Simulation summary

When free carriers (electrons) in sodium triniobate (NaNb3O8) (space group #72) is calculated with HSE06 with spin–orbit coupling, the highest power factor over relaxation time (300 K) is 8.5 ×10¹⁰ W/(m K² s), the highest power factor over relaxation time (600 K) is 19 ×10¹⁰ W/(m K² s) and the highest power factor over relaxation time (900 K) is 27 ×10¹⁰ W/(m K² s).
We ran HSE06 with spin–orbit coupling on p-type conduction in antiperovskite ClNa3O (remark: The holes are so heavy that they may hop rather than move in bands, which the calculation assumes) and found that its highest power factor over relaxation time (300 K) is 22 ×10¹⁰ W/(m K² s), its highest power factor over relaxation time (600 K) is 34 ×10¹⁰ W/(m K² s) and its highest power factor over relaxation time (900 K) is 36 ×10¹⁰ W/(m K² s).
When free carriers (electrons) in Ba3O9Sc4 (space group #166) is calculated with HSE06 with spin–orbit coupling, the highest power factor over relaxation time (300 K) is 17 ×10¹⁰ W/(m K² s), the highest power factor over relaxation time (600 K) is 25 ×10¹⁰ W/(m K² s) and the highest power factor over relaxation time (900 K) is 28 ×10¹⁰ W/(m K² s).
We ran HSE06 with spin–orbit coupling on p-type conduction in strontium metatantalate (SrTa2O6) (space group #162) and found that its highest power factor over relaxation time (300 K) is 23 ×10¹⁰ W/(m K² s), its highest power factor over relaxation time (600 K) is 33 ×10¹⁰ W/(m K² s) and its highest power factor over relaxation time (900 K) is 35 ×10¹⁰ W/(m K² s).